Mg5Zn2O7 [I4/mmm, tetragonal], P = 2.5 GPa / PBEsol (remark: without LO-TO splitting) / highest optical phonon frequency at Γ: 662 cm-1
ScAg2Si2 [I4/mmm, tetragonal] / SevenNet-l3i5 (machine-learned potential) / bulk modulus B: 101 GPa
ordered Sn0.5Ge0.5C3 [P3m1, trigonal] / HSE06 / volume per atom: 9.7 Å³ per atom
Cs2PbCl2At2 [I4/mmm, tetragonal], +2% uniaxial deformation along [110], cell otherwise fixed / B3LYP / calculated min. direct gap: 3.453 eV
chalcopyrite ZnGeSb2, -3% biaxial strain parallel to (001) / r²SCAN / volume per atom: 27.5 Å³ per atom
La2PdZnAs2O2 [P-4m2, tetragonal], +2.4% biaxial strain parallel to (110) / r²SCAN / a-axis lattice constant: 4.119 Å / lattice parameter c: 9.124 Å / density: 6.780 g/cm^3 / mean nearest-neighbour distance: 2.473 Å / shortest As–X distance (X in the first shell): 2.554 Å / d_max from As to its first coordination shell: 2.554 Å
AsGa3N4 [R3m, rhombohedral] / MS0 / calculated band gap: 0.00 eV
MoO3-II [P21/m], +4.5% biaxial strain in the (001) plane, other dimensions held / r2SCAN+rVV10 / energy difference ΔE with respect to the unstrained lattice: 33.90 meV per atom / direction-averaged in-plane stress σip (positive for tension): 8.198 GPa
K2Ca2BiAs [P4mm, tetragonal], +1.5% biaxial strain parallel to (001) / PBEsol / energy difference ΔE with respect to the unstrained lattice: 1.555 meV per atom / direction-averaged in-plane stress σip (positive for tension): 0.452 GPa
ordered GeS0.25Se0.5Te0.25 [P2/m, monoclinic] / PBEsol / formation energy per atom: -0.18 eV per atom
Ta4BN [I-4m2] / HSE06 (remark: doubtful: it includes the strain energy of another functional's geometry) / formation energy per atom: -0.60 eV per atom
NbHgI4 [C2/m, monoclinic] / HSE06+D3(BJ) / volume per atom: 33.7 Å³ per atom